r²SCAN+rVV10 run on LaRhCuZn (space group P2/m) finished: formation enthalpy = -0.40 eV per atom
r²SCAN run on Be4HgZnP4 (space group P-4m2), (203) surface (remark: perhaps lowered by a distortion) finished: E_surf = 0.48 J/m²